{"compound": "Sn3Zn4AgSr2", "space_group": "#115", "method": "r2SCAN", "formation energy from the elements [eV per atom]": -0.38}
{"compound": "Cs4Na2BiP", "space_group": "P-6m2", "method": "r²SCAN shifted to the HSE06 gap with spin–orbit coupling", "ordinary refractive index at 589 nm": 2.65, "index of refraction along c at a wavelength of 589 nm": 2.47}
{"compound": "CuPdNbTi", "space_group": "#99", "method": "r2SCAN", "shear modulus [GPa]": 58.9, "elastic modulus [GPa]": 159, "Poisson's coefficient ν": 0.35, "crystal density [g/cm3]": 8.44, "bulk modulus B [GPa]": 175, "universal anisotropic index": 1.7}
{"compound": "SnAg2F7", "space_group": "#15", "method": "r2SCAN", "B/G": 2.03, "longitudinal wave speed cL [km s⁻¹]": 3.72, "transverse speed of sound [km s⁻¹]": 2.03, "vm [km s⁻¹]": 2.26, "ΘD [K]": 283, "minimum lattice thermal conductivity [W m⁻¹ K⁻¹]": 0.76}
{"compound": "BiAlPd2Hf2", "space_group": "#122", "method": "r²SCAN shifted to the HSE06 gap with spin–orbit coupling", "long-wavelength index of refraction": 4.43, "ion-clamped dielectric constant": 19.6, "index of refraction n for 589 nm light": 5.01, "double refraction at long wavelengths": 0.040, "refractive-index anisotropy at 589 nm": 0.317, "energy at which direct absorption first reaches 1 per micrometre [eV]": 1.01}
{"compound": "C28H22Cl4O4", "space_group": "#2", "method": "r²SCAN+rVV10 shifted to the HSE06 gap", "index of refraction at 589 nm for light polarized 17° from the c-axis": 2.32, "index of refraction at 589 nm along a principal axis tilted 29° from a": 1.03, "refractive index n for 589 nm light polarised nearly perpendicular to (010)": 2.01}
{"compound": "Pd3NiAs8", "space_group": "#148", "method": "r2SCAN", "formation energy from the elements [eV per atom]": -0.32}
{"compound": "Co2N", "space_group": "Pbcn", "method": "HSE06", "calculated lowest direct bandgap [eV]": 0.42}